DFT results

Within r2SCAN+rVV10, C2H8Br2N2Zn in Ima2 is found to have an electrons per atom (filled shells, C 2p) of 2.9, a band centre from the valence band top (filled shells, C 2p) of -5.09 eV, an electrons per atom (filled shells, Br 4p) of 5.7 and a band centre from the valence band top (filled shells, Br 4p) of -1.05 eV.

Ca2LaNi4Ga2 in C2/m was studied in r²SCAN, where its mean Bader basin volume (Ca) equals 14.2 Å³, its mean Bader basin volume (La) equals 23.6 Å³, its mean Bader basin volume (Ni) equals 18.9 Å³ and its mean Bader basin volume (Ga) equals 20.4 Å³.

Sc6Cu5Zn in Cmmm, orthorhombic was studied in r²SCAN, where its electrons per atom (filled shells, Sc 3d) equals 2.0, its band centre from the Fermi level (filled shells, Sc 3d) equals -1.86 eV, its electrons per atom (filled shells, Cu 3d) equals 9.7, its band centre from the Fermi level (filled shells, Cu 3d) equals -3.35 eV, its electrons per atom (filled shells, Zn 3d) equals 9.9 and its band centre from the Fermi level (filled shells, Zn 3d) equals -7.34 eV.

Be3N2 in Ia-3 was studied in r2SCAN shifted to the HSE06 gap, where its onset of direct absorption at 10 per μm equals 7.48 eV, its direct absorption at 589 nm equals 0.00 per μm and its efficiency of an ideal solar cell 0.5 μm thick by direct absorption equals 0.0 %.

Within r2SCAN+rVV10, Ba2NiPaS5 in Cmc2_1, orthorhombic is found to have a nearest neighbours (Ni–S) of 2.28 Å, a nearest neighbours (Pa–S) of 2.60 Å and a nearest neighbours (Ba–S) of 3.01 Å.

NiV2Se6 in C2/m was studied in r2SCAN+rVV10, where its mean Bader charge (Ni) equals 0.34 e, its mean Bader charge (V) equals 1.39 e and its mean Bader charge (Se) equals -0.52 e.

Within r2SCAN+rVV10, Nb6TeSe2 in C2/m, monoclinic is found to have a volume of 20.1 Å³/atom.

Y4Se3S in Pm-3m was studied in r²SCAN, where its mean Bader charge (Y) equals 1.69 e, its mean Bader charge (Se) equals -1.69 e and its mean Bader charge (S) equals -1.70 e.

Within r²SCAN, Sr2CuSi3 in Fmmm, orthorhombic is found to have an absorption of a small sphere in water (400 to 700 nm) of 10 μm²/μm³ and an absorption of a small sphere in water (700 to 1350 nm) of 6.0 μm²/μm³.

Within r²SCAN, Co3Pt5 in P4/mmm, tetragonal is found to have a log moment slope with log volume of 0.22 and a hydrostatic bulk modulus of 235 GPa.

K5CuO2S in P4/mmm, tetragonal was studied in r2SCAN + SOC, where its valence spin splitting equals 0.00 meV, its valence spin splitting coefficient α equals 0.00 eV Å, its conduction spin splitting equals 0.00 meV and its conduction spin splitting coefficient α equals 0.00 eV Å.

Rb2HgCl4 in P21/m was studied in r2SCAN+rVV10, where its mean Bader charge (Rb) equals 0.87 e, its mean Bader charge (Hg) equals 0.82 e and its mean Bader charge (Cl) equals -0.64 e.